First-principles data

| Crystal | Symmetry | Method | max. long-lived d moment (PM state) [μ_B] | max. instantaneous d moment [μ_B] |
|---|---|---|---|---|
| Ga2IrCr | Fm-3m | PBEsol+DMFT | 3.056 | 3.379 |